formula & symmetry & system & theory & theoretical band gap Eg [eV] \\
\hline
Au3SnBi2 & I4/mmm & - & HSE & 0.00 \\
Be2Zn2TeSe3 & Pm, No. 6 & under biaxial strain of -1% in the (100) plane & optB88-vdW & 1.27 \\